DFT results

Calculations on Si substituting for Nb in Nb3Se4 (space group P63/m) (1 in 12) with N12 yield a mean density of states in a window of roughly ±0.4 eV centred on EF of 0.459 states/eV per atom.

With r2SCAN meta-GGA, we obtain for Se substituting for V in WV2O6 (space group P42/mnm) (1 in 8) a mean density of states in a window of roughly ±0.4 eV centred on EF of 0.262 states/eV per atom, a DOS spin polarization near EF of 94.42 %, a net spin magnetic moment per cell of 15 Bohr magnetons and a largest single-site spin moment (m_max) of 1.685 Bohr magnetons.

Calculations on Ti substituting for Zr in ZrTaV2Ge2 (space group P4mm) (1 in 4) with r2SCAN meta-GGA yield a mean density of states in a window of roughly ±0.4 eV centred on EF of 0.454 states/eV per atom.

Calculations on neutral Pt on the Sc site in hexagonal Sc3PtGa5 (space group P-62m, hexagonal) (27-atom cell) with DFT (PBEsol) yield a mean density of states in a window of roughly ±0.4 eV centred on EF of 0.382 states/eV per atom.

With DFT (PBEsol), we obtain for tetragonal Ba2LaCo2TaO8 (space group P4/mmm, tetragonal) a mean density of states in a window of roughly ±0.4 eV centred on EF of 0.431 states/eV per atom, a DOS spin polarization near EF of -74.73 % and a largest single-site spin moment (m_max) of 2.040 Bohr magnetons.

Calculations on a neutral missing Al atom (site 1 of 2) in trigonal Ti2TaRu6Al3 (space group P-3m1, trigonal) (36-atom cell) with vdW-DF-cx yield a mean density of states in a window of roughly ±0.4 eV centred on EF of 0.749 states/eV per atom.

With DFT (PBEsol), we obtain for LaNi4In6 (space group I-42m) a mean density of states in a window of roughly ±0.4 eV centred on EF of 0.460 states/eV per atom.

Calculations on Zn substituting for Pd in Ti6PdAu (space group Pm-3) (1 in 4) with WC yield a mean density of states in a window of roughly ±0.4 eV centred on EF of 1.220 states/eV per atom.

With DFT (PBEsol), we obtain for a neutral Pt-on-As antisite in CaPtAs (space group P-6m2) (24-atom cell) a mean density of states in a window of roughly ±0.4 eV centred on EF of 0.504 states/eV per atom.

Calculations on a substitutional Ga impurity at the Ni site in rhombohedral FeCo2Ni (space group R3m, rhombohedral) (11.1% Ga) with SOGGA yield a mean density of states in a window of roughly ±0.4 eV centred on EF of 1.135 states/eV per atom, a DOS spin polarization near EF of -43.66 %, a net spin magnetic moment per cell of 54.16 Bohr magnetons and a largest single-site spin moment (m_max) of 2.281 Bohr magnetons.

With BEEF-vdW, we obtain for cubic Y2Mo2O7 (space group Fd-3m, cubic) a mean density of states in a window of roughly ±0.4 eV centred on EF of 0.273 states/eV per atom, a DOS spin polarization near EF of 97.86 % and a largest single-site spin moment (m_max) of 1.738 Bohr magnetons.

Calculations on a neutral missing Au atom in tetragonal Ca2AuCu (space group P4/mmm, tetragonal) (32-atom cell) with HSE06 hybrid DFT yield a mean density of states in a window of roughly ±0.4 eV centred on EF of 0.569 states/eV per atom.

Calculations on tetragonal Zr3Pd2Al (space group P4/mmm, tetragonal) with AM05 yield a mean density of states in a window of roughly ±0.4 eV centred on EF of 0.902 states/eV per atom.

Calculations on a substitutional Hg impurity at the Al site (next to 9 Al and 3 Mo) in rhombohedral MoAl5 (space group R-3c, rhombohedral) (1 in 40) with DFT (PBEsol) yield a mean density of states in a window of roughly ±0.4 eV centred on EF of 0.235 states/eV per atom.

Calculations on a substitutional Pd impurity at the Au site (next to 2 Au and 10 Cu) in orthorhombic Au3Cu13 (space group Amm2, orthorhombic) (1 in 6) with DFT (PBEsol) yield a mean density of states in a window of roughly ±0.4 eV centred on EF of 0.300 states/eV per atom.

With SG4, we obtain for monoclinic ordered PtTe0.375Se0.625 (space group Cm, monoclinic) a mean density of states in a window of roughly ±0.4 eV centred on EF of 0.466 states/eV per atom.

Calculations on Ta5W3 (space group P4/mmm) with DFT-LDA yield a mean density of states in a window of roughly ±0.4 eV centred on EF of 0.900 states/eV per atom.

With DFT (PBEsol), we obtain for a substitutional Cd impurity at the Mg site in tetragonal Mg2Rh5ZnB2 (space group P4/mbm, tetragonal) (1 in 8) a mean density of states in a window of roughly ±0.4 eV centred on EF of 0.346 states/eV per atom.

Calculations on a neutral missing Ti atom in tetragonal TiV2Sn (space group P4_2/mmc, tetragonal) (32-atom cell) with OFR2 yield a mean density of states in a window of roughly ±0.4 eV centred on EF of 1.288 states/eV per atom.

Calculations on a neutral O interstitial in TiW2 (space group I4/mmm) (27-atom cell) with HSE06 hybrid DFT yield a mean density of states in a window of roughly ±0.4 eV centred on EF of 0.599 states/eV per atom.

Calculations on MoNiCu2 (space group P4mm) with DFT (PBEsol) yield a mean density of states in a window of roughly ±0.4 eV centred on EF of 0.664 states/eV per atom.

Calculations on a substitutional Zn impurity at the Ni site (next to 4 B, 4 Fe and 7 Ni) in monoclinic FeNi3B2 (space group C2, monoclinic) (5.56% Zn) with DFT (PBEsol) yield a mean density of states in a window of roughly ±0.4 eV centred on EF of 0.687 states/eV per atom, a DOS spin polarization near EF of -24.84 %, a net spin magnetic moment per cell of 12.45 Bohr magnetons and a largest single-site spin moment (m_max) of 1.873 Bohr magnetons.

With vdW-DF-cx, we obtain for a substitutional Rh impurity at the Ru site in CsCl-type TiRu (1 in 16) a mean density of states in a window of roughly ±0.4 eV centred on EF of 0.387 states/eV per atom.

Calculations on a substitutional Mg impurity at the In site in orthorhombic LaNi2In (space group Pmma, orthorhombic) (1 in 8) with r2SCAN meta-GGA yield a mean density of states in a window of roughly ±0.4 eV centred on EF of 0.654 states/eV per atom.

Calculations on the neutral La self-interstitial in tetragonal La2Pt3AuSi4 (space group P-4m2, tetragonal) (30-atom cell) with r2SCAN meta-GGA yield a mean density of states in a window of roughly ±0.4 eV centred on EF of 0.338 states/eV per atom.

With r2SCAN-L, we obtain for TiPtCu4 (space group F-43m) a mean density of states in a window of roughly ±0.4 eV centred on EF of 0.498 states/eV per atom.

Calculations on orthorhombic CoAg3Al4 (space group C222, orthorhombic) with r2SCAN meta-GGA yield a mean density of states in a window of roughly ±0.4 eV centred on EF of 0.369 states/eV per atom.

With HSE06 hybrid DFT, we obtain for a neutral missing Hf atom in cubic ordered Hf0.5Zr0.5Ni2 (space group F-43m, cubic) (24-atom cell) a mean density of states in a window of roughly ±0.4 eV centred on EF of 0.559 states/eV per atom.

Calculations on Cd substituting for W in WAlO4 (space group Cmmm) (1 in 4) with r2SCAN meta-GGA yield a mean density of states in a window of roughly ±0.4 eV centred on EF of 0.003 states/eV per atom.

With DFT (PBEsol), we obtain for a neutral Cu vacancy (site 3 of 3) in TiCu3O4 (space group P2/m) (32-atom cell) (remark: doubtful: the moment doesn't fit the electron count, so bands are partly filled on this k-mesh) a mean density of states in a window of roughly ±0.4 eV centred on EF of 0.409 states/eV per atom, a DOS spin polarization near EF of -8.17 %, a net spin magnetic moment per cell of 2.512 Bohr magnetons and a largest single-site spin moment (m_max) of 0.572 Bohr magnetons.

Calculations on a substitutional Ta impurity at the Nb site in tetragonal TiNb2Mo3 (space group P4/mmm, tetragonal) (1 in 8) with WC yield a mean density of states in a window of roughly ±0.4 eV centred on EF of 1.057 states/eV per atom.

With HSE06 hybrid DFT, we obtain for Te substituting for P in YNiP2 (space group I-4m2) (1 in 18) a mean density of states in a window of roughly ±0.4 eV centred on EF of 0.235 states/eV per atom.